DFT results

compound & symmetry & system & theory & remark & EA [eV] & experiment \\
\hline
3R-MoSe$_2$ & - & isolated sheet, 2 layers & PBE+D3(BJ) & doubtful & 3.95 & - \\
zinc-blende GaSb & - & (110)-oriented surface, 8.6 Å film & r²SCAN & - & 3.98 & electron affinity = 4.06 eV (single crystal, (110) face, photoelectric threshold minus gap) \\
YScO$_3$ & R3c & (11$\bar{2}$0)-oriented surface, 5.5 Å film & GGA-PBEsol & - & 2.52 & - \\
PbS & - & sheet & WC & - & 2.74 & - \\